{"formula": "W(110) with 0.9×10¹⁴ cm⁻² Cl adsorbed on the terrace", "case": "etch step *WOCl2 + *Cl → WOCl3(g) (the W is an adatom, and takes Cl from the terrace), cell area 1.13 nm²", "xc": "r2SCAN+rVV10", "remark": "not checked against measurements; a higher saddle may lie on the way; the open-shell product is less sure", "effective activation energy Ea,eff (largest uphill climb from any state to a later one, desorption included) [eV]": 5.98}
{"formula": "gas-phase reaction RhCp(C2H4)2 + NH3 → Rh(NH2)(C2H4)2 + CpH", "xc": "transition-state theory on ωB97M-V//PBE0-D3(BJ)", "remark": "not checked against measurements; the saddle lies below the separated products; the barrier from the reactants' complex may be much higher", "log10 of the reaction frequency per molecule (s⁻¹) in 100 Pa of co-reactant at 200 °C": -16.7, "log10 of the reaction frequency per molecule (s⁻¹) in 100 Pa of co-reactant at 300 °C": -13.4, "log10 of the reaction frequency per molecule (s⁻¹) in 100 Pa of co-reactant at 400 °C": -11.1}
{"formula": "an isolated pair of neutral Na and K atoms", "case": "lowest electronic state found, spin-unrestricted", "xc": "scalar-relativistic r2SCAN", "expectation value of S² at a separation of 2.6 Å": 0.00, "expectation value of S² at a separation of 2.8 Å": 0.00}
{"formula": "zinc-blende indium(III) antimonide", "sg": "F-43m", "case": "As dopant on an In site", "xc": "r2SCAN+rVV10 with HSE06 band edges", "remark": "this method missed its lab check", "q_min (lowest stable charge state) [e]": 0.00}
{"formula": "TiF2(OH) + F channel of gas-phase TiF3(OH) dissociation", "xc": "PBE0-D3(BJ)//ωB97X-D3(BJ)", "remark": "not checked against measurements", "bond cleavage energy at 0 K [eV]": 5.61}
{"formula": "an isolated pair of neutral S and Ba atoms", "case": "lowest electronic state found, relative to the separate atoms", "xc": "scalar-relativistic ωB97M-V", "remark": "not checked against measurements", "interaction energy at a separation of 1.2 Å [eV]": 78.69, "interaction energy at a separation of 1.3 Å [eV]": 52.66, "interaction energy at a separation of 1.4 Å [eV]": 34.30, "interaction energy at a separation of 1.5 Å [eV]": 22.00, "interaction energy at a separation of 1.6 Å [eV]": 13.67, "interaction energy at a separation of 1.8 Å [eV]": 3.812}
{"formula": "InGaZnO4 (R3m) with Ca on 25% of the Zn sites (3.1×10²¹ cm⁻³)", "case": "crystal with Ga and Zn in separate layers, periodic array of neutral dopants, at the undoped r2SCAN lattice, no spin-orbit coupling", "xc": "TASK on r2SCAN geometries", "remark": "the same calculation in HSE06 missed its lab check", "calculated energy gap change due to doping, between the band edges of host character [eV]": 0.436}
{"formula": "hydroxylated rutile SnO2(110), with 4.7 terminal OH and 4.7 bridging OH per nm²", "case": "(dimethylamino)trimethylsilane adsorbed, surface cell area 1.29 nm², p = 10 Pa", "xc": "transition-state theory on HSE06-D3(BJ)//r2SCAN+rVV10", "remark": "not checked against measurements; a lower, reacted state exists; sensitive to the slab's thickness", "common logarithm of the fraction of sites occupied by the intact molecule at equilibrium at 250 °C, disregarding reactions": -6.4}
{"formula": "gas-phase dissociation GeCl(OEt) → GeCl + OEt", "xc": "CCSD(T)//ωB97X-D3(BJ)", "remark": "not checked against measurements; a structure keeps a stray imaginary mode", "bond cleavage energy at 0 K [eV]": 4.01}
{"formula": "wurtzite ZnO with Mg on 16.7% of the cation sites", "case": "(0001) film at +3% biaxial strain, one quasi-random Zn40Mg8O48 cell, single domain", "xc": "DFT (PBEsol)", "remark": "the same calculation in r2SCAN+rVV10 missed its lab check", "effective d33 of a film clamped by its substrate, along the film normal [pm/V]": 13.49}
{"formula": "polar orthorhombic (Pca21) Hf0.5Zr0.5O2 with Gd on 6.25% of the cation sites, Ce on 3.12% of the cation sites and compensating vacancies on 1.56% of the O sites", "case": "stress-free, one quasi-random Zr15Hf14Gd2CeO63 cell, single domain, axis 1 the long one and 3 along the polarization as counted from fluorite", "xc": "HSE06 hybrid DFT", "remark": "not checked against measurements", "piezoelectric tensor component e33 [C/m²]": -1.19, "piezoelectric tensor component e31 [C/m²]": -1.54, "piezoelectric tensor component e32 [C/m²]": -1.48, "piezoelectric tensor component e15 [C/m²]": -0.21, "piezoelectric tensor component e24 [C/m²]": 0.58}
{"formula": "wurtzite GaN alloyed with Ca and Si at 16.7% and 16.7% of the cation sites, respectively", "case": "(0001)-oriented film at -2% biaxial strain, single Ga32Ca8Si8N48 special quasirandom structure", "xc": "DFT (PBEsol)", "remark": "the same calculation in HSE06 missed its lab check", "calculated band gap (counting any defect levels) [eV]": 1.45}
{"formula": "a-SiO2 (4.1 OH/nm²)", "case": "trimethylgallium adsorbed, supercell area of 1.45 nm²", "xc": "ωB97M-V//r2SCAN+rVV10", "remark": "not checked against measurements; one patch of a glass that a learned potential made; the slab has a lower form", "molecular E_ads, negative for exothermic adsorption [eV]": -0.80}
{"formula": "interstitial H in non-crystalline In-Zn oxide of metal ratio In:Zn = 1:2", "case": "156-atom supercell, sample 3, EF at the CBM, referenced to ½H2", "xc": "HISS", "remark": "a learned potential made the glass; the activation energy is too high, to judge by measurements; the highest saddle's energy is only estimated", "sum of the lowest formation energy and the long-range migration barrier, charge +1 [eV]": 0.39}
{"formula": "IGZO", "sg": "P2/m", "case": "Sb dopant on a Ga site, ordered cation sublattice, most stable configuration taken separately for each charge state", "xc": "HSE06 hybrid DFT", "remark": "not checked against measurements", "relaxation volume of the defect with charge 0 [Å^3]": 13.0, "dE_f/dε for biaxial strain in the (001) plane, tension positive, q = 0 [meV/%]": -73, "∂E_form/∂ε for [100] uniaxial loading with free lateral relaxation, tensile strain positive, charge 0 [meV/%]": 38}
{"formula": "β-silicon nitride", "case": "Ge dopant on a Si site, defect charge q = 0, n_def = 1 × 10^20 cm^-3, orientation-averaged", "xc": "PBEsol (partly with r2SCAN force constants) + T-matrix and Boltzmann transport", "remark": "the same calculation in r2SCAN missed its lab check; this method makes the pure crystal's conductivity far too high; a defect's relative effect may be much too large", "suppression of the phonon thermal conductivity at 300 K [%]": 46}
{"formula": "(111)-oriented polar orthorhombic Hf0.5Zr0.5O2 (space group Pca2_1) between short-circuited (0001)-oriented ruthenium electrodes", "case": "6 cation planes thick, ordered alloy, hcp Ru strained to fit the film, abrupt single-domain model, polarization counted from cubic fluorite, with 1/2 O removed for each outermost cation at its top interface, polarized away from the top interface, at the interface that the polarization points toward", "xc": "r2SCAN+rVV10", "remark": "not checked against measurements", "number of contacts per unit area between film O and electrode Ru atoms [per nm²]": 6.6, "smallest interatomic separation between film-side O and electrode-side Ru [Å]": 2.04, "average O(film)–Ru(electrode) contact distance [Å]": 2.09, "number of contacts per unit area between film Zr and electrode Ru atoms [per nm²]": 17.7, "smallest interatomic separation between film-side Zr and electrode-side Ru [Å]": 2.95, "average Zr(film)–Ru(electrode) contact distance [Å]": 3.39}
{"formula": "polar Pca2₁ phase of HfO2 with 12.5 cat.% Y and 12.5 cat.% Ta", "case": "stress-free, one Hf24Y4Ta4O64 SQS, homogeneous ferroelectric reversal, oxygen shifting across the cation planes via the Pbcm phase", "xc": "r2SCAN meta-GGA", "remark": "not checked against measurements", "polarisation switching barrier [meV per formula unit]": 161.1, "energy of the switched state referenced to the as-built state, dopants staying on the same sites [meV per formula unit]": 0.3, "Ps along c (ΔP/2) [μC cm⁻²]": 69.6}
{"formula": "gas-phase reaction BF3(NMe3) → BF3 + NMe3", "xc": "ωB97M-V//PBE0-D3(BJ)", "remark": "this method missed its lab check", "BDE_298 [kJ mol⁻¹]": 122.1, "Gibbs energy change on reaction at 298 K and 1 bar [kJ mol⁻¹]": 70, "Gibbs energy change on reaction at 500 K and 1 bar [kJ mol⁻¹]": 34, "Gibbs energy change on reaction at 700 K and 1 bar [kJ mol⁻¹]": 0.0}
{"formula": "the aqueous equilibrium [In(H2O)6]³⁺ ⇌ [In(OH)(H2O)5]²⁺ + H⁺", "xc": "ωB97M-V/SMD//B3LYP-D4 with no outer waters and a literature proton hydration energy", "remark": "this method missed its lab check; the method's mean absolute error on like measurements is 4.1 log units", "pKa (25 °C)": -2.3, "standard Gibbs free energy of reaction at 25 °C [kJ mol⁻¹]": -13.0}
{"formula": "(031) twin boundary in C54-structured TiSi2", "case": "taking a as the shortest and c as the longest cell axis", "xc": "DFT (PBEsol)", "remark": "not checked against measurements", "specific grain boundary energy [J m⁻²]": 0.740}
{"formula": "clean 2×1 Si(001) with all top-layer sites occupied by arsenic", "case": "reaction Si (adatom) + As (top layer) → Si (top layer) + As (adatom) (incorporation of an adatom), surface supercell of 2.36 nm²", "xc": "r2SCAN+rVV10", "remark": "not checked against measurements", "reaction energy for incorporation (negative = exothermic) [eV]": -0.03}
{"formula": "a-TiO2 (4.1 OH/nm²)", "case": "reaction O-[C4H12NSi]* + MoCl5 → O-MoCl4* + [C4H12NSi]Cl* at a full inhibitor layer of bis(dimethylamino)dimethylsilane (bound by SiMe2(NMe2)2 + H* → SiC4H12N* + C2H7N; 2.0 per nm²), less one molecule per cell,, supercell area of 1.46 nm²", "xc": "optB88-vdW//r2SCAN+rVV10", "remark": "not checked against measurements; one patch of a glass that a learned potential made", "ΔE, separated reactants → adsorbed products [eV]": -0.95}
{"formula": "non-crystalline Al2O3 with 7.2 F atoms per square nanometre", "case": "reaction Al(hfac)* + F* + Hhfac(g) → Al(hfac)2* + HF(g) at a top Al atom (originally bonded to 2 O and 2 F), cell area 1.11 nm²", "xc": "rev-vdW-DF2//r2SCAN+rVV10", "remark": "not checked against measurements; a state may be metastable; crowded by its periodic images; one patch of a glass that a learned potential made; the surface is metastable, as it has a lower form", "reaction energy of the ligand's uptake [eV]": 0.05}
{"formula": "CH2C(C)O(ads) → CH2(ads) + CCO(ads) on Ru(10-11)", "xc": "optB88-vdW//rev-vdW-DF2", "remark": "the same calculation in rev-vdW-DF2 missed its lab check", "reaction barrier measured from the adsorbed reactant [eV]": 0.69}
{"formula": "Al(CH3CH(CH2)CH3)3 adsorbed on Al-terminated θ-CuAl2(001) precovered with 1.6 acac per nm²", "case": "1.83 nm² cell, acac: acetylacetonate", "xc": "rev-vdW-DF2", "net QTAIM charge on the adsorbate [e]": -0.43, "ΔΦ_ads [eV]": 0.02, "highest harmonic wavenumber of the adsorbate [cm⁻¹]": 3014}
{"formula": "Al(Me-amd)(C2H5) adsorbed on Al-terminated RuAl(100)", "case": "Me-amd: N,N'-dimethylacetamidinate", "xc": "r2SCAN+rVV10//rev-vdW-DF2", "remark": "the same calculation in rev-vdW-DF2 missed its lab check", "formation energy referenced to solid Al and gas-phase CH4, NH3 and H2 [eV]": 4.44}
{"formula": "O-site N dopant in a-In2O3", "case": "O site, d(O–In) = 2.10, 2.18, 2.21, 2.22 Å in the pristine structure", "xc": "r2SCAN meta-GGA", "remark": "a learned potential made the glass; not checked against measurements, and a related check on crystals missed; one site in one model", "trap level Et − Ev (1+/1−) [eV]": 1.01}
{"formula": "rock-salt magnesia", "case": "H interstitial adjacent to a H interstitial, charge +1, spin 1/2, about D2h symmetry, nucleus: Mg with 6 O at 2.06 to 2.14 Å and 1 H at 2.31 Å, 2.14 Å from the atom with the most spin, mean of 4 alike", "xc": "r2SCAN on HSE06 geometries", "remark": "this charge is never the stable one; the isotropic part lacks core polarization", "²⁵Mg isotropic hyperfine coupling constant [MHz]": 0.96, "anisotropic ²⁵Mg hyperfine coupling constant b (A∥ = a + 2b) [MHz]": -0.13}
{"formula": "a-HfO2 (6.7 OH/nm²)", "case": "reaction Hf(NMe2)4 → HfC8H24N4(H)* (in which the surface's O-H bond parts, with what it took from the surface in brackets; Hf(NMe2)4 = tetrakis(dimethylamido)hafnium) at a full inhibitor layer of chlorotrimethylsilane (bound by SiMe3Cl + H* → SiC3H9* + HCl; 2.5 per nm²), supercell area of 1.19 nm²", "xc": "optB88-vdW//r2SCAN+rVV10", "remark": "not checked against measurements; one patch of a glass that a learned potential made", "ΔE‡ relative to the separated reactants [eV]": -0.74, "reaction barrier from the adsorbed state [eV]": 0.45, "TS energy on the inhibited surface relative to that on the uninhibited surface, each at its best site [eV]": 1.53}
{"formula": "the gas-phase dissociation CF3COF → CF2CFO + F", "case": "parent molecule: trifluoroacetyl fluoride", "xc": "CCSD(T)//ωB97X-D3(BJ)", "remark": "not checked against measurements", "bond cleavage energy at 0 K [eV]": 5.03}
{"formula": "gas-phase reaction GaH2(NHMe) → GaH3 + HN=CH2", "xc": "ωB97M(2)//PBE0-D3(BJ)", "remark": "not checked against measurements", "reaction enthalpy at 298 K [kJ mol⁻¹]": 161.9}